Calculated properties

| crystal | symmetry | system | theory | remark | result |
|---|---|---|---|---|---|
| BaSrS2 | R-3m | holes | r2SCAN with spin–orbit coupling | - | Seebeck coefficient at 900 K (doping 1e+18 per cm³) 782 μV/K; Seebeck coefficient at 900 K (doping 1e+19 per cm³) 584 μV/K; Seebeck coefficient at 900 K (doping 1e+20 per cm³) 388 μV/K; Seebeck coefficient at 900 K (doping 1e+21 per cm³) 210 μV/K |
| alpha-BaAlF5 | - | hole-type charge carriers | r2SCAN with spin–orbit coupling | The holes are so heavy that they may hop rather than move in bands, which the calculation assumes | Seebeck coefficient at 900 K (doping 1e+18 per cm³) 898 μV/K; Seebeck coefficient at 900 K (doping 1e+19 per cm³) 700 μV/K; Seebeck coefficient at 900 K (doping 1e+20 per cm³) 502 μV/K; Seebeck coefficient at 900 K (doping 1e+21 per cm³) 304 μV/K |
| NaOH·H2O | Pbca | holes | HSE06 with spin–orbit coupling | The holes are so heavy that they may hop rather than move in bands, which the calculation assumes | Seebeck coefficient at 900 K (doping 1e+18 per cm³) 929 μV/K; Seebeck coefficient at 900 K (doping 1e+19 per cm³) 730 μV/K; Seebeck coefficient at 900 K (doping 1e+20 per cm³) 532 μV/K; Seebeck coefficient at 900 K (doping 1e+21 per cm³) 333 μV/K |
| monoclinic Mg2Pt3O8 | C2/m, monoclinic | electrons in the conduction band | HSE06 with spin–orbit coupling | - | Seebeck coefficient at 900 K (doping 1e+18 per cm³) -778 μV/K; Seebeck coefficient at 900 K (doping 1e+19 per cm³) -580 μV/K; Seebeck coefficient at 900 K (doping 1e+20 per cm³) -382 μV/K; Seebeck coefficient at 900 K (doping 1e+21 per cm³) -183 μV/K |
| orthorhombic Te2SO7 | Pmn21, orthorhombic | electrons in the conduction band | r2SCAN with spin–orbit coupling | - | Seebeck coefficient at 900 K (doping 1e+18 per cm³) -778 μV/K; Seebeck coefficient at 900 K (doping 1e+19 per cm³) -580 μV/K; Seebeck coefficient at 900 K (doping 1e+20 per cm³) -382 μV/K; Seebeck coefficient at 900 K (doping 1e+21 per cm³) -185 μV/K |
| monoclinic Sr2Ge3O8 | C2/m, monoclinic | electrons in the conduction band | HSE06 with spin–orbit coupling | - | Seebeck coefficient at 900 K (doping 1e+18 per cm³) -512 μV/K; Seebeck coefficient at 900 K (doping 1e+19 per cm³) -316 μV/K; Seebeck coefficient at 900 K (doping 1e+20 per cm³) -139 μV/K |
| hexagonal Al(IO3)3 | P63, hexagonal | hole-type charge carriers | r2SCAN with spin–orbit coupling | The holes are so heavy that they may hop rather than move in bands, which the calculation assumes | Seebeck coefficient at 900 K (doping 1e+18 per cm³) 840 μV/K; Seebeck coefficient at 900 K (doping 1e+19 per cm³) 642 μV/K; Seebeck coefficient at 900 K (doping 1e+20 per cm³) 444 μV/K; Seebeck coefficient at 900 K (doping 1e+21 per cm³) 246 μV/K |
| orthorhombic GeSe2 | Fdd2, orthorhombic | electrons in the conduction band | r2SCAN with spin–orbit coupling | - | Seebeck coefficient at 900 K (doping 1e+18 per cm³) -687 μV/K; Seebeck coefficient at 900 K (doping 1e+19 per cm³) -489 μV/K; Seebeck coefficient at 900 K (doping 1e+20 per cm³) -290 μV/K; Seebeck coefficient at 900 K (doping 1e+21 per cm³) -102 μV/K |
| hexagonal Cd(OH)Cl | P63mc, hexagonal | hole-type charge carriers | r2SCAN with spin–orbit coupling | - | Seebeck coefficient at 900 K (doping 1e+18 per cm³) 868 μV/K; Seebeck coefficient at 900 K (doping 1e+19 per cm³) 670 μV/K; Seebeck coefficient at 900 K (doping 1e+20 per cm³) 471 μV/K; Seebeck coefficient at 900 K (doping 1e+21 per cm³) 273 μV/K |
| zeolite Li-A(BW) (LiAlSiO4·H2O) | - | hole-type charge carriers | r2SCAN with spin–orbit coupling | The holes are so heavy that they may hop rather than move in bands, which the calculation assumes | Seebeck coefficient at 900 K (doping 1e+18 per cm³) 853 μV/K; Seebeck coefficient at 900 K (doping 1e+19 per cm³) 654 μV/K; Seebeck coefficient at 900 K (doping 1e+20 per cm³) 456 μV/K; Seebeck coefficient at 900 K (doping 1e+21 per cm³) 258 μV/K |
| Ba3SrNb2O9 | P-3m1 | holes | HSE06 with spin–orbit coupling | - | Seebeck coefficient at 900 K (doping 1e+18 per cm³) 863 μV/K; Seebeck coefficient at 900 K (doping 1e+19 per cm³) 665 μV/K; Seebeck coefficient at 900 K (doping 1e+20 per cm³) 466 μV/K; Seebeck coefficient at 900 K (doping 1e+21 per cm³) 268 μV/K |
| orthorhombic TlAlSiO4 | Pnma, orthorhombic | hole-type charge carriers | r2SCAN with spin–orbit coupling | - | Seebeck coefficient at 900 K (doping 1e+18 per cm³) 848 μV/K; Seebeck coefficient at 900 K (doping 1e+19 per cm³) 650 μV/K; Seebeck coefficient at 900 K (doping 1e+20 per cm³) 451 μV/K; Seebeck coefficient at 900 K (doping 1e+21 per cm³) 252 μV/K |
| MoZn7 | Fm-3m | electrons | HSE06 with spin–orbit coupling | - | Seebeck coefficient at 900 K (doping 1e+18 per cm³) 4 μV/K; Seebeck coefficient at 900 K (doping 1e+19 per cm³) 4 μV/K; Seebeck coefficient at 900 K (doping 1e+20 per cm³) 4 μV/K; Seebeck coefficient at 900 K (doping 1e+21 per cm³) 5 μV/K |
| rhombohedral NaDyS2 | R-3m, rhombohedral | hole-type charge carriers | HSE06 hybrid DFT | - | Seebeck coefficient at 900 K (doping 1e+18 per cm³) 768 μV/K; Seebeck coefficient at 900 K (doping 1e+19 per cm³) 570 μV/K; Seebeck coefficient at 900 K (doping 1e+20 per cm³) 373 μV/K; Seebeck coefficient at 900 K (doping 1e+21 per cm³) 186 μV/K |
| hexagonal KLiBeF4 | P63, hexagonal | hole-type charge carriers | r2SCAN with spin–orbit coupling | The holes are so heavy that they may hop rather than move in bands, which the calculation assumes | Seebeck coefficient at 900 K (doping 1e+18 per cm³) 894 μV/K; Seebeck coefficient at 900 K (doping 1e+19 per cm³) 696 μV/K; Seebeck coefficient at 900 K (doping 1e+20 per cm³) 498 μV/K; Seebeck coefficient at 900 K (doping 1e+21 per cm³) 299 μV/K |
| tetragonal NbSiAs | P4/nmm, tetragonal | hole-type charge carriers | r2SCAN with spin–orbit coupling | The undoped crystal's own electrons and holes change the coefficient by 10 μV/K or more up to 10²¹ per cm³ at 300 K, up to 10²¹ at 600 K and up to 10²¹ at 900 K, and the second set's often at heavier doping and lower temperature too. Those values, of which some even have their sign reversed, hang on the overlap, and on giving electrons and holes the same relaxation time. r2SCAN can close a real gap. HSE06 gives these bands no gap | Seebeck coefficient at 900 K (doping 1e+18 per cm³) -10 μV/K; Seebeck coefficient at 900 K (doping 1e+19 per cm³) -10 μV/K; Seebeck coefficient at 900 K (doping 1e+20 per cm³) -8 μV/K; Seebeck coefficient at 900 K (doping 1e+21 per cm³) 13 μV/K |
| orthorhombic ScSbTe3 | Pnma, orthorhombic | hole-type charge carriers | r2SCAN with spin–orbit coupling | The undoped crystal's own electrons and holes change the coefficient by 10 μV/K or more up to 10¹⁸ per cm³ at 600 K and up to 10¹⁹ at 900 K, and the second set's often at heavier doping and lower temperature too. Those values hang on the gap, and on giving electrons and holes the same relaxation time. r2SCAN usually makes a gap too narrow. HSE06 gives these bands a gap of 0.95 eV | Seebeck coefficient at 900 K (doping 1e+18 per cm³) 73 μV/K; Seebeck coefficient at 900 K (doping 1e+19 per cm³) 398 μV/K; Seebeck coefficient at 900 K (doping 1e+20 per cm³) 267 μV/K; Seebeck coefficient at 900 K (doping 1e+21 per cm³) 94 μV/K |
| orthorhombic Ca3BiAs | Pmmn, orthorhombic | electrons in the conduction band | HSE06 with spin–orbit coupling | - | Seebeck coefficient at 900 K (doping 1e+18 per cm³) -540 μV/K; Seebeck coefficient at 900 K (doping 1e+19 per cm³) -491 μV/K; Seebeck coefficient at 900 K (doping 1e+20 per cm³) -300 μV/K; Seebeck coefficient at 900 K (doping 1e+21 per cm³) -125 μV/K |
| talc-1A (Mg3Si4O10(OH)2) | - | hole-type charge carriers | HSE06 with spin–orbit coupling | The holes are so heavy that they may hop rather than move in bands, which the calculation assumes | Seebeck coefficient at 900 K (doping 1e+18 per cm³) 866 μV/K; Seebeck coefficient at 900 K (doping 1e+19 per cm³) 668 μV/K; Seebeck coefficient at 900 K (doping 1e+20 per cm³) 469 μV/K; Seebeck coefficient at 900 K (doping 1e+21 per cm³) 271 μV/K |
| IrSbS | Pca21 | holes | r2SCAN with spin–orbit coupling | The undoped crystal's own electrons and holes change the coefficient by 10 μV/K or more up to 10¹⁸ per cm³ at 900 K, and the second set's often at heavier doping and lower temperature too. Those values hang on the gap, and on giving electrons and holes the same relaxation time. r2SCAN usually makes a gap too narrow. HSE06 gives these bands a gap of 1.79 eV | Seebeck coefficient at 900 K (doping 1e+18 per cm³) 762 μV/K; Seebeck coefficient at 900 K (doping 1e+19 per cm³) 593 μV/K; Seebeck coefficient at 900 K (doping 1e+20 per cm³) 396 μV/K; Seebeck coefficient at 900 K (doping 1e+21 per cm³) 201 μV/K |
| SrPd3O4 | Pm-3n | electrons | r2SCAN with spin–orbit coupling | The undoped crystal's own electrons and holes change the coefficient by 10 μV/K or more up to 10²⁰ per cm³ at 300 K, up to 10²¹ at 600 K and up to 10²¹ at 900 K, and the second set's often at heavier doping and lower temperature too. Those values, of which some even have their sign reversed, hang on the overlap, and on giving electrons and holes the same relaxation time. r2SCAN can close a real gap | Seebeck coefficient at 900 K (doping 1e+18 per cm³) 23 μV/K; Seebeck coefficient at 900 K (doping 1e+19 per cm³) 23 μV/K; Seebeck coefficient at 900 K (doping 1e+20 per cm³) 15 μV/K; Seebeck coefficient at 900 K (doping 1e+21 per cm³) -41 μV/K |
| TbCl2F | C2/c | electrons | HSE06 hybrid DFT | - | Seebeck coefficient at 900 K (doping 1e+18 per cm³) -797 μV/K; Seebeck coefficient at 900 K (doping 1e+19 per cm³) -599 μV/K; Seebeck coefficient at 900 K (doping 1e+20 per cm³) -401 μV/K; Seebeck coefficient at 900 K (doping 1e+21 per cm³) -211 μV/K |
| cubic Rb2KRhF6 | Fm-3m, cubic | hole-type charge carriers | HSE06 with spin–orbit coupling | The holes are so heavy that they may hop rather than move in bands, which the calculation assumes | Seebeck coefficient at 900 K (doping 1e+18 per cm³) 854 μV/K; Seebeck coefficient at 900 K (doping 1e+19 per cm³) 656 μV/K; Seebeck coefficient at 900 K (doping 1e+20 per cm³) 458 μV/K; Seebeck coefficient at 900 K (doping 1e+21 per cm³) 258 μV/K |
| La2SiO5 | C2/c | electrons | HSE06 with spin–orbit coupling | - | Seebeck coefficient at 900 K (doping 1e+18 per cm³) -628 μV/K; Seebeck coefficient at 900 K (doping 1e+19 per cm³) -431 μV/K; Seebeck coefficient at 900 K (doping 1e+20 per cm³) -244 μV/K; Seebeck coefficient at 900 K (doping 1e+21 per cm³) -99 μV/K |
| tetragonal Rb3Nb(O2)4 | I-42m, tetragonal | electrons in the conduction band | HSE06 with spin–orbit coupling | - | Seebeck coefficient at 900 K (doping 1e+18 per cm³) -726 μV/K; Seebeck coefficient at 900 K (doping 1e+19 per cm³) -527 μV/K; Seebeck coefficient at 900 K (doping 1e+20 per cm³) -329 μV/K; Seebeck coefficient at 900 K (doping 1e+21 per cm³) -133 μV/K |
| CaP2 | P21/c | electrons | r2SCAN with spin–orbit coupling | The undoped crystal's own electrons and holes change the coefficient by 10 μV/K or more up to 10¹⁸ per cm³ at 900 K, and the second set's often at heavier doping and lower temperature too. Those values hang on the gap, and on giving electrons and holes the same relaxation time. r2SCAN usually makes a gap too narrow. HSE06 gives these bands a gap of 1.52 eV | Seebeck coefficient at 900 K (doping 1e+18 per cm³) -641 μV/K; Seebeck coefficient at 900 K (doping 1e+19 per cm³) -524 μV/K; Seebeck coefficient at 900 K (doping 1e+20 per cm³) -330 μV/K; Seebeck coefficient at 900 K (doping 1e+21 per cm³) -151 μV/K |
| Sr4Bi2S | Cmce | electrons | r2SCAN with spin–orbit coupling | The undoped crystal's own electrons and holes change the coefficient by 10 μV/K or more up to 10¹⁸ per cm³ at 900 K, and the second set's often at heavier doping and lower temperature too. Those values hang on the gap, and on giving electrons and holes the same relaxation time. r2SCAN usually makes a gap too narrow. HSE06 gives these bands a gap of 0.62 eV | Seebeck coefficient at 900 K (doping 1e+18 per cm³) -376 μV/K; Seebeck coefficient at 900 K (doping 1e+19 per cm³) -249 μV/K; Seebeck coefficient at 900 K (doping 1e+20 per cm³) -138 μV/K |
| Bi2Hg3S2Cl8 | C2/m | holes | r2SCAN with spin–orbit coupling | - | Seebeck coefficient at 900 K (doping 1e+18 per cm³) 766 μV/K; Seebeck coefficient at 900 K (doping 1e+19 per cm³) 568 μV/K; Seebeck coefficient at 900 K (doping 1e+20 per cm³) 370 μV/K; Seebeck coefficient at 900 K (doping 1e+21 per cm³) 173 μV/K |
| monoclinic Ta2O5 | C2/m, monoclinic | hole-type charge carriers | r2SCAN with spin–orbit coupling | - | Seebeck coefficient at 900 K (doping 1e+18 per cm³) 806 μV/K; Seebeck coefficient at 900 K (doping 1e+19 per cm³) 607 μV/K; Seebeck coefficient at 900 K (doping 1e+20 per cm³) 410 μV/K; Seebeck coefficient at 900 K (doping 1e+21 per cm³) 219 μV/K |
| trigonal CaZn2P2 | P-3m1, trigonal | hole-type charge carriers | HSE06 with spin–orbit coupling | - | Seebeck coefficient at 900 K (doping 1e+18 per cm³) 624 μV/K; Seebeck coefficient at 900 K (doping 1e+19 per cm³) 427 μV/K; Seebeck coefficient at 900 K (doping 1e+20 per cm³) 239 μV/K; Seebeck coefficient at 900 K (doping 1e+21 per cm³) 88 μV/K |
| monoclinic BiNbO4 | C2/c, monoclinic | electrons in the conduction band | r2SCAN with spin–orbit coupling | - | Seebeck coefficient at 900 K (doping 1e+18 per cm³) -796 μV/K; Seebeck coefficient at 900 K (doping 1e+19 per cm³) -598 μV/K; Seebeck coefficient at 900 K (doping 1e+20 per cm³) -400 μV/K; Seebeck coefficient at 900 K (doping 1e+21 per cm³) -210 μV/K |
| rhombohedral In6WO12 | R-3, rhombohedral | electrons in the conduction band | r2SCAN with spin–orbit coupling | - | Seebeck coefficient at 900 K (doping 1e+18 per cm³) -471 μV/K; Seebeck coefficient at 900 K (doping 1e+19 per cm³) -277 μV/K; Seebeck coefficient at 900 K (doping 1e+20 per cm³) -108 μV/K |